{"formula": "clean C54-TiSi2(001)", "case": "C atom (bonded to 2 O and C, and to Si of the surface) of intact adsorbed acetic acid, θ = 0.64 nm⁻²", "xc": "RPBE ΔSCF on r2SCAN+rVV10 geometries", "remark": "not checked against measurements; the thin slab distorts; the surface is metastable, as it has a lower form", "chemical shift of the carbon 1s binding energy relative to C with 2 O and one C as neighbours in AcOH vapour after adding the work function of the surface without adsorbate [eV]": -4.13}
{"formula": "the reaction CH3NHCCH2* → CH2CNHCH2* + H* on Co/Si-terminated CoSi(100)", "xc": "rev-vdW-DF2", "C-H bond length in the transition state (breaking bond) [angstrom]": 1.62, "imaginary frequency of the transition state (magnitude, rigid slab) [1/cm]": 753, "net Bader charge on the adsorbate in the activated complex [e]": -0.76, "ZPE correction to the forward barrier [eV]": -0.16}
{"formula": "oxygen vacancy in 2:1:1 amorphous In-Ga-Zn oxide (In:Ga:Zn cation ratio)", "case": "structure 6, 171 atoms per cell, EF = EC, μ = ½E(O2)", "xc": "DD-PBE0", "remark": "a learned potential made the glass; not checked against measurements", "formation energy at the most stable site in charge state +2 [eV]": 2.57, "formation energy at the most stable site in charge state 0 [eV]": 2.55}
{"formula": "a-Ga-Zn-O (cation ratio Ga:Zn = 5:1)", "case": "Zn atom (neighbours O at 2.01, 2.01 and 2.15 Å; H at 1.68 Å; nearest metal Ga at 3.06 Å; 1.68 Å from the defect) at interstitial H (charge -1; as H on metal; nearest metals Zn at 1.7 Å, Ga at 1.7 Å, Zn at 3.1 Å, Ga at 3.2 Å and Zn at 3.2 Å)", "xc": "LAK on r2SCAN geometries", "remark": "such values missed their lab check; a learned potential made the glass; usually not the lowest form at this charge; includes a lasting rearrangement of the glass", "electric quadrupole interaction constant C_Q(⁶⁷Zn) [MHz]": -18.7, "asymmetry ηQ of the quadrupole coupling tensor": 0.89}
{"formula": "the gas-phase reaction Si(NMe2)3(NEtMe) → Si(NMe2)3 + NEtMe", "xc": "r2SCAN-D4//PBE0-D3(BJ)", "remark": "not checked against measurements", "bond dissociation enthalpy at 298 K [kJ/mol]": 372.3}
{"formula": "LuNi2Ge2", "sg": "No. 139", "xc": "DFT-PBEsol", "remark": "not checked against measurements", "(ρ₀λ)_a, constant mean free path [×10⁻¹⁶ Ω m²]": 12.1, "ρλ along the c axis at constant λ [×10⁻¹⁶ Ω m²]": 8.17, "product of bulk resistivity and electron mean free path, averaged over current directions, with constant mean free path [×10⁻¹⁶ Ω m²]": 10.4}
{"formula": "gaseous CaBr2", "case": "name: calcium dibromide", "xc": "ωB97M-V without VV10//ωB97X-D3(BJ)", "remark": "not checked against measurements", "average static electronic dipole polarizability [Å^3]": 11.1}
{"formula": "surface-fluorinated (111)-oriented bixbyite In2O3 (fluorine areal density 10.1 nm⁻²)", "xc": "r2SCAN ΔSCF on r2SCAN+rVV10 geometries", "remark": "its lab check passed, but had no case like this; one of several forms of this termination; its calibration, in a metal, may not carry over", "vacuum-referenced In 3d5/2 XPS binding energy of the interior component at a depth of roughly 5 Å (calibrated to a single measured peak) [eV]": 450.53}
{"formula": "Si(001) 2×1 surface, H-terminated away from the reaction site, with one P atom immediately beneath the site", "case": "reaction SiHCl3(g) → SiHCl2* + Cl* (dissociative adsorption) at the two atoms of one dimer (bare Si and bare Si), in-plane supercell area 2.36 nm²", "xc": "HSE06-D3(BJ)//r2SCAN+rVV10", "remark": "r2SCAN+rVV10 missed its lab check on barriers", "transition-state energy relative to the adsorbed state [eV]": 0.27, "saddle-point energy relative to the separated reactants [eV]": -0.30, "overall activation energy, largest rise from any state to a later one [eV]": 0.27}
{"formula": "hydroxylated α-Al2O3(0001) surface with 15.3 bridging OH groups per nm²", "case": "surface O atom (bonded to H and 2 Al, and to Al of the adsorbate; level with the adsorbate-free surface's top heavy atom; one of 2 alike) beside the adsorbed product of the step O-H* + AlMe2Cl → O-AlMeCl* + CH4, θ = 0.73 nm⁻²", "xc": "r2SCAN+rVV10", "remark": "the product may have lower forms", "O–H bond length [angstrom]": 0.97, "min. O-Al bond distance [angstrom]": 1.89, "O-Al bond length (max) [angstrom]": 2.00, "r(O_surf–Al_ads) [angstrom]": 2.06}
{"formula": "gas-phase dissociative electron attachment e⁻ + IrCp(cod) → IrCp⁻ + cod", "case": "cod: 1,5-cyclooctadiene", "xc": "PBE0-D3(BJ)//ωB97X-D3(BJ)", "remark": "not checked against measurements", "thermodynamic energy threshold E_thr at 0 K [eV]": 4.21}
{"formula": "Pt6 cluster on Mo(110)", "case": "minimum-energy configuration found, non-reacted with the surface", "xc": "DFT-PBEsol", "remark": "the same calculation in r2SCAN+rVV10 missed its lab check; the program warned about an electronic state", "average binding energy per atom of the supported cluster, free-atom reference (positive = bound) [eV]": 7.13}
{"formula": "A-lanthanum oxide", "case": "O-site P, 2d site, first shell 4 × La + 3 × O, average neighbour distance 2.60 Å", "xc": "DD-RSH-CAM", "remark": "a further charge may be stable; this method missed its lab check", "highest stable charge q [e]": 5, "lowest stable defect charge state [e]": -1}
{"formula": "a-Ga-Zn-O (cation ratio Ga:Zn = 2:1)", "case": "Ga atom (neighbours O at 1.82, 1.82, 1.89 and 2.02 Å; nearest metal Zn at 2.84 Å; 4.64 Å from the defect) at an O vacancy holding one H (charge 0; as H on metal; the missing O was bonded to 2 Ga and 1 Zn; nearest metals Ga at 1.8 Å, Ga at 2.1 Å, Zn at 2.4 Å, Ga at 3.6 Å and Ga at 3.6 Å)", "xc": "HSE06 on r2SCAN geometries", "remark": "a learned potential made the glass; it may ionize in a larger cell; this form is never the stable one in HSE06", "s-projected atomic spin population (PAW sphere) [electrons]": 0.009, "spin-up minus spin-down p occupancy of the atom's PAW sphere [electrons]": 0.005, "d-projected spin population within the atomic PAW sphere [electrons]": 0.000}
{"formula": "zinc oxide", "case": "Zn-site Sn neighboring O-site S, charge +2, atom: S with 3 Zn at 2.28 to 2.29 Å and 1 Sn at 2.41 Å, part of the defect", "xc": "DFT-r2SCAN", "ground-state Bader charge of S [e]": -0.94}
{"formula": "gas-phase reaction TiH(NEtMe)3 → Ti(NEtMe)2 + HNEtMe", "xc": "transition-state theory on CCSD(T)//PBE0-D3(BJ)", "remark": "not checked against measurements; the saddle lies below the separated products; the products need a change of spin", "log10 of the high-pressure-limit unimolecular rate constant k∞ in s⁻¹ at 200 °C": -9.1, "log10 of the high-pressure-limit unimolecular rate constant k∞ in s⁻¹ at 300 °C": -4.8, "log10 of the high-pressure-limit unimolecular rate constant k∞ in s⁻¹ at 400 °C": -2.1}